First-principles data

Formula; Space group; Theory; Density of states within about 0.2 eV of the Fermi level [states/eV per atom]
Ga₂Zr₄S; C2/m; DFT (PBEsol); 0.727